Calculations on the gas-phase proton-transfer reaction SiHCl₃ + HI → SiCl₃I + H₂ with ωB97X-D3(BJ) yield a d(Si–I) of the new bond in the first product of 2.39 Å, a Mayer bond order of the new Si-I bond in the first product of 1.24, a Hirshfeld atomic charge of silicon in product 1 of 0.29 e, a second-product H–H separation for the newly formed bond of 0.76 Å and a MBO of the newly formed H–H bond in the second product of 1.00.
Calculations on gaseous SiI4 (name: silicon tetraiodide) with ωB97X-D3(BJ) yield a Si–I distance (center to ligand) of 2.399 Å, a minimum I-Si-I angle of 109 deg and a maximum I-Si-I angle of 110 deg.
Calculations on the gas-phase ligand exchange SiH2I2 + BH3 → SiH3I + BH2I with ωB97X-D3(BJ) yield an internuclear separation of the reacting Si–I bond in the first reactant of 2.41 Å, a Mayer bond order (MBO) of the reactive Si–I bond in the first reactant of 1.18, a q_Hirshfeld(Si) in the first reactant of 0.24 e, an internuclear distance of the reacting B–H bond in the second reactant of 1.20 Å, a Mayer bond order (MBO) of the reactive B–H bond in the second reactant of 0.98 and a Hirshfeld atomic charge q(B) in the second reactant of 0.18 e.
With ωB97X-D3(BJ), we obtain for the transition state of the gas-phase reaction HfI4 + Si(OCH3)(OSiH3)3 → Hf(CH3O)I3 + SiI(OSiH3)3 (singlet path; second reactant: a molecular model of a methoxy group; surface modeled: silica) (remark: another of the model's groups binds in the highest saddle, which may lie too low) a Si-I distance (forming bond) of 2.75 Å and a Mayer bond index for the forming Si-I bond of 0.56.
With ωB97X-D3(BJ), we obtain for the reactant complex of the gas-phase reaction HfI4 + Si(NH2)(OSiH3)3 → Hf(NH2)I3 + SiI(OSiH3)3 (singlet; second reactant: a molecular model of an amino group on oxide; surface modeled: silicon oxynitride) a r_Si–I (bond formed during the reaction) of 3.73 Å and a Si-I Mayer bond order (bond formed by the reaction) of 0.00.
Calculations on the gas-phase proton-transfer reaction SiH₄ + HI → SiH₃I + H₂ with ωB97X-D3(BJ) yield a d(Si–I) of the new bond in the first product of 2.42 Å, a Mayer bond order of the new Si-I bond in the first product of 1.14, a Hirshfeld atomic charge of silicon in product 1 of 0.28 e, a second-product H–H separation for the newly formed bond of 0.76 Å and a MBO of the newly formed H–H bond in the second product of 1.00.
With ωB97X-D3(BJ), we obtain for the MoO₂I₂ + Si₂H₆ → MoH(O)₂I + SiH₃SiH₂I TS (ligand exchange, gas phase) (singlet pathway) a Si-I distance (forming bond) of 2.71 Å and a Mayer bond index for the forming Si-I bond of 0.61.
Calculations on the transition state of the gas-phase ligand exchange TiI4 + SiH3N(CH3)2 → Ti(N(CH3)2)I3 + SiH3I (singlet path) with ωB97X-D3(BJ) yield a Si-I distance (forming bond) of 2.61 Å and a Mayer bond index for the forming Si-I bond of 0.72.
With ωB97X-D3(BJ), we obtain for the activated complex of the bimolecular gas-phase abstraction in which SiH₂I₂ and SiH₃ react to form SiH₂I and SiH₃I (reaction path with 2S+1 = 2) a d(Si–I) of the breaking bond of 2.84 Å, a Si-I Mayer bond order (breaking bond) of 0.47, a Si-I distance (forming bond) of 2.80 Å and a Mayer bond index for the forming Si-I bond of 0.55.
With ωB97X-D3(BJ), we obtain for the TiI₄ + SiH(CH₃)₃ → TiHI₃ + SiI(CH₃)₃ TS (ligand exchange, gas phase) (singlet pathway) a Si-I distance (forming bond) of 2.79 Å and a Mayer bond index for the forming Si-I bond of 0.52.
Calculations on the gas-phase silylation SiH2I2 + SiH4 → SiH3SiH2I + HI with ωB97X-D3(BJ) yield an internuclear separation of the reacting Si–I bond in the first reactant of 2.41 Å, a Mayer bond order (MBO) of the reactive Si–I bond in the first reactant of 1.18, a q_Hirshfeld(Si) in the first reactant of 0.24 e, an internuclear distance of the reacting H–Si bond in the second reactant of 1.48 Å and a Mayer bond order (MBO) of the reactive H–Si bond in the second reactant of 0.96.
Calculations on the homogeneous gas-phase silylation step SiH₃I + SiH₄ → Si₂H₆ + HI with ωB97X-D3(BJ) yield an internuclear separation of the reacting Si–I bond in the first reactant of 2.42 Å, a Mayer bond order (MBO) of the reactive Si–I bond in the first reactant of 1.14, a q_Hirshfeld(Si) in the first reactant of 0.28 e, an internuclear distance of the reacting H–Si bond in the second reactant of 1.48 Å and a Mayer bond order (MBO) of the reactive H–Si bond in the second reactant of 0.96.